Computed values

When the (11-26) surface of AgGaS2 [R-3m] is calculated with DFT-r2SCAN, the ionization potential is 5.88 eV.
When Mg3Sb2 (P-3m1) is measured, the ionisation energy is 3.8 eV (photoemission threshold). When the (111) surface of Mg3Sb2 [Ia-3] is calculated with DFT-r2SCAN, the ionization potential is 4.56 eV.
We ran r²SCAN+rVV10 on the (001) surface of PdSeO3 [P2_1/m] and found that its ionization potential is 5.51 eV.
When the (101) surface of BaSeS2 [P-42_1m] is calculated with r²SCAN+rVV10, the ionization potential is 4.68 eV.
We ran DFT-r2SCAN on the (110) surface of chalcopyrite MgSiSb2 and found that its ionization potential is 5.12 eV.
When the (100) surface of YSiO2N [Pnma] is calculated with DFT-r2SCAN, the ionization potential is 5.60 eV.
We ran DFT-r2SCAN on the (111) surface of Sr3Sc2O6 [Cmcm] and found that its ionization potential is 4.65 eV.
We ran r²SCAN+rVV10 on the (111) surface of Zn6SbAs3 [Ia-3] and found that its ionization potential is 4.78 eV.
We ran r²SCAN+rVV10 on the (010) surface of SrMg2O3 [Immm] and found that its ionization potential is 4.45 eV.
We ran r²SCAN+rVV10 on the (0001) surface of CsZr3F13 [R-3m] and found that its ionization potential is 8.66 eV.
When the (111) surface of Ru3Ca2O8 [C2/m] is calculated with DFT-r2SCAN, the ionization potential is 5.14 eV.
Experiment gives AlN (P63mc) an ionisation energy of 9.5 eV (air-exposed epitaxial film, unchanged after sputter and anneal, synchrotron ARUPS). When the (110) surface of zincblende AlN is calculated with r²SCAN+rVV10, the ionization potential is 5.85 eV.
When the (0001) surface of MoLa2O6 [P-3c1] is calculated with DFT-r2SCAN, the ionization potential is 5.68 eV.
When the (001) surface of CaLiAs [P4/nmm] is calculated with DFT-r2SCAN, the ionization potential is 2.67 eV.
We ran r²SCAN+rVV10 on the (001) surface of ThOTe [P4/nmm] and found that its ionization potential is 5.70 eV.
When the (0001) surface of 2H-CrS2 [P6_3/mmc] is calculated with DFT-r2SCAN, the ionization potential is 6.36 eV.
When the (210) surface of PbMgCa [Pnma] is calculated with DFT-r2SCAN, the ionization potential is 3.99 eV.
We ran DFT-r2SCAN on the (110) surface of Al2GeS [I-42d] and found that its ionization potential is 5.22 eV.
We ran DFT-r2SCAN on the (001) surface of Sr4Y4Mn2Fe3Zr3O24 [P21/c] and found that its ionization potential is 5.42 eV.
When the (100) surface of VBO4 [I-4] is calculated with DFT-r2SCAN, the ionization potential is 8.91 eV.
We ran r²SCAN+rVV10 on the (011) surface of ThSe2 [Pnma] and found that its ionization potential is 5.74 eV.
We ran r²SCAN+rVV10 on the (11-20) surface of InZnAsTe [R3m] and found that its ionization potential is 5.26 eV.
When the (101) surface of KP [P212121] is calculated with r²SCAN+rVV10, the ionization potential is 1.80 eV.
We ran r²SCAN+rVV10 on the (001) surface of Sc2Te3 [Fddd] and found that its ionization potential is 5.16 eV.